First-principles data

Formula & Symmetry & Case & Method & Remark & Surface energy [J/m2] \\
\hline
CrNi$_4$(101) & I4/m & 8.7 Å thick film & PBEsol & - & 3.18 \\
WMn$_2$Ga(110) & Fm-3m & 4.1 Å thick film & PBEsol & - & 2.51 \\
HfInSe$_2$(11-20) & R3m & 5.4 Å thick film & LDA & - & 0.79 \\
FeGeO$_3$ clinopyroxene(001) & - & 7.5 Å thick film & HSE06 & doubtful: it includes the strain energy of another functional's geometry & 1.19 \\